Calculated properties

According to r²SCAN, the Te 3d core level of hexagonal Sb2Te (space group P-3m1) (reference: NiTe2, in space group 164) has a binding energy from the Fermi level of 572.94 eV, a binding energy shift of 0.32 eV, an initial state part of the shift of 0.05 eV and a screening part of the shift of 0.27 eV.
According to r²SCAN, the XPS Ir 4f signal of Ir₃Sn₇ (space group Im3̄m, cubic) (reference: iridium, in space group 225) has a binding energy from the Fermi level of 60.66 eV, a binding energy shift of -0.14 eV, an initial state part of the shift of -0.43 eV and a screening part of the shift of 0.29 eV.
According to r²SCAN, the XPS Ni 2p signal of Ni₃Pt (space group I4/mmm, tetragonal) (reference: NiAl, in space group 221) has a binding energy from the Fermi level of 852.00 eV, a binding energy shift of -0.80 eV, an initial state part of the shift of 0.06 eV and a screening part of the shift of -0.86 eV.
According to r²SCAN, the Ba 3d core level of BaAg2Sn (space group R-3m) (reference: barium, in space group 229) has a binding energy from the Fermi level of 780.41 eV, a binding energy shift of -0.09 eV, an initial state part of the shift of -0.42 eV and a screening part of the shift of 0.34 eV.
According to r²SCAN, the XPS Ni 2p signal of NiPtSi₂ (space group P2₁/m, monoclinic) (reference: NiAl, in space group 221) has a binding energy from the Fermi level of 853.36 eV, a binding energy shift of 0.56 eV, an initial state part of the shift of 0.65 eV and a screening part of the shift of -0.09 eV.
According to r²SCAN, the XPS O 1s signal of cubic perovskite BaNbO₃ (space group Pm3̄m, cubic) (reference: IrO2, in space group 136) has a binding energy from the Fermi level of 530.74 eV, a binding energy shift of 0.74 eV, an initial state part of the shift of 0.22 eV and a screening part of the shift of 0.53 eV.
According to r²SCAN, the XPS C 1s signal of Si₃C (space group P4̄m2, tetragonal) (reference: graphite, in space group 194) has a binding energy from the Fermi level of 283.59 eV, a binding energy shift of -0.81 eV, an initial state part of the shift of 0.21 eV and a screening part of the shift of -1.02 eV.
According to r²SCAN, the XPS Si 2p signal of orthorhombic platinum silicide (reference: silicon, in space group 227) has a binding energy from the Fermi level of 100.26 eV, a binding energy shift of 1.47 eV, an initial state part of the shift of 1.88 eV and a screening part of the shift of -0.41 eV.
At the r²SCAN level, the Si 2p core level of Si7C (space group P-43m) (reference: silicon, in space group 227) shows a binding energy from the Fermi level of 98.86 eV, a binding energy shift of 0.07 eV, an initial state part of the shift of 0.26 eV and a screening part of the shift of -0.18 eV.
At the r²SCAN level, the XPS Ta 4f signal of monoclinic tantalum trisulfide (space group P2₁/m, monoclinic) (reference: tantalum, in space group 229) shows a binding energy from the Fermi level of 24.05 eV, a binding energy shift of 2.45 eV, an initial state part of the shift of 2.42 eV and a screening part of the shift of 0.03 eV.
At the HSE06 level, the Co 2p3/2 core level of CoTe2 (space group P-3m1) shows a binding energy from the Fermi level of 776.08 eV.
At the r²SCAN level, the XPS Sn 3d signal of kagome CoSn (reference: white tin, in space group 141) shows a binding energy from the Fermi level of 485.14 eV, a binding energy shift of 0.24 eV, an initial state part of the shift of 0.10 eV and a screening part of the shift of 0.14 eV.
According to r²SCAN, the XPS Mn 2p signal of Mn₄Al₁₁ (space group P1̄, triclinic) (reference: ferromagnetic MnP, in space group 62) has a binding energy from the Fermi level of 638.30 eV, a binding energy shift of -0.40 eV, an initial state part of the shift of -0.55 eV and a screening part of the shift of 0.15 eV.
According to r²SCAN, the XPS In 3d signal of Pd₃In₇ (space group Im3̄m, cubic) (reference: indium, in space group 139) has a binding energy from the Fermi level of 443.84 eV, a binding energy shift of -0.06 eV, an initial state part of the shift of -0.09 eV and a screening part of the shift of 0.04 eV.
According to r²SCAN, the XPS Te 3d signal of tungsten ditelluride (space group Pmn2₁, orthorhombic) (reference: NiTe2, in space group 164) has a binding energy from the Fermi level of 572.59 eV, a binding energy shift of -0.03 eV, an initial state part of the shift of -0.56 eV and a screening part of the shift of 0.53 eV.
At the HSE06 level, the XPS Zr 3d5/2 signal of zirconium carbosulfide MAX phase shows a binding energy from the Fermi level of 178.66 eV.